Calculated properties

Crystal & Case & Functional & Remark & pre-reaction adsorption energy, negative when bound [eV] \\
\hline
α-cristobalite SiO2(101) surface with a single-silanol density of 4.9 nm⁻² & reaction O-Cu(acac)* + H2 → O-CuH* + Hacac (co-reactant's ligand exchange; following O-H* + Cu(acac)2 → O-Cu(acac)* + Hacac; the grafted Cu is bonded to one O of the surface), 1.63 nm² slab cell & ωB97M-V//r²SCAN+rVV10 with a CCSD(T) cluster correction & not checked against measurements & -0.15 \\